Simulation summary

When Al3GaN4 in P-43m is calculated with DFT (LDA) (remark: doubtful: it includes the strain energy of another functional's geometry), the energy of mixing from AlN and GaN in the F-43m structure is 0.248 meV/atom.